First-principles data

fcc elemental lithium, at the r2SCAN equilibrium geometry
functional: HSE06 + Boltzmann transport with a constant mean free path
remark: the same calculation in r2SCAN missed its lab check
Hall carrier density at 295 K from the absolute value of the average Hall coefficient: 4.99 ×10²² cm⁻³
carrier Hall mobility normalised to a mean free path of 1 nm at 295 K: 1.30 cm²/(V s)

Ir₅Sn₇ [I4mm], at the r2SCAN equilibrium geometry
functional: HSE06 + Boltzmann transport with a constant mean free path
remark: the same calculation in r2SCAN missed its lab check
Hall carrier density at 295 K from the absolute value of the average Hall coefficient: 0.498 ×10²² cm⁻³
carrier Hall mobility normalised to a mean free path of 1 nm at 295 K: 3.78 cm²/(V s)

LiPtIn2 [Fm-3m], r2SCAN structure
functional: PBEsol + Boltzmann transport with a constant mean free path
remark: the same calculation in r2SCAN missed its lab check
Hall carrier density at 295 K from the absolute value of the average Hall coefficient: 2.32 ×10²² cm⁻³
carrier Hall mobility normalised to a mean free path of 1 nm at 295 K: 2.26 cm²/(V s)

RbIn₄ [I4/mmm], at the r2SCAN equilibrium geometry
functional: r2SCAN with spin–orbit coupling + Boltzmann transport with a constant mean free path
remark: the same calculation in r2SCAN missed its lab check; so anisotropic that a polycrystal's value can lie far from the mean
Hall carrier density at 295 K from the absolute value of the average Hall coefficient: 2.20 ×10²² cm⁻³
carrier Hall mobility normalised to a mean free path of 1 nm at 295 K: 1.22 cm²/(V s)

L12 ScIr₃, at the r2SCAN equilibrium geometry
functional: r2SCAN + Boltzmann transport with a constant mean free path
remark: this method missed its lab check
Hall carrier density at 295 K from the absolute value of the average Hall coefficient: 12.3 ×10²² cm⁻³
carrier Hall mobility normalised to a mean free path of 1 nm at 295 K: 0.810 cm²/(V s)

Li₅Tl₂ [R3̄m], at the r2SCAN equilibrium geometry
functional: PBEsol + Boltzmann transport with a constant mean free path
remark: the same calculation in r2SCAN missed its lab check
Hall carrier density at 295 K from the absolute value of the average Hall coefficient: 5.81 ×10²² cm⁻³
carrier Hall mobility normalised to a mean free path of 1 nm at 295 K: 0.856 cm²/(V s)

Os₃Sn₇ [Im3̄m], at the r2SCAN equilibrium geometry
functional: r2SCAN + Boltzmann transport with a constant mean free path
remark: this method missed its lab check
Hall carrier density at 295 K from the absolute value of the average Hall coefficient: 0.591 ×10²² cm⁻³
carrier Hall mobility normalised to a mean free path of 1 nm at 295 K: 4.45 cm²/(V s)

Lu3Pd2Ga9 [Immm], r2SCAN structure, axes a < b < c
functional: r2SCAN with spin–orbit coupling + Boltzmann transport with a constant mean free path
remark: the same calculation in r2SCAN missed its lab check
Hall carrier density at 295 K from the absolute value of the average Hall coefficient: 4.31 ×10²² cm⁻³
carrier Hall mobility normalised to a mean free path of 1 nm at 295 K: 0.402 cm²/(V s)